Simulation summary

Al$_3$Ir$_2$NiY$_3$ (#189); DFT-r2SCAN; reflectance trough wavelength: 500 nm; reflectivity at the dip: 53 %
LaRhPO (P4/nmm); DFT-r2SCAN; reflectance trough wavelength: 480 nm; reflectivity at the dip: 32 %
RhCa$_2$ (#139); r2SCAN+rVV10; reflectance trough wavelength: 520 nm; reflectivity at the dip: 51 %
AgPdZr (#194); DFT-r2SCAN; reflectance trough wavelength: 480 nm; reflectivity at the dip: 34 %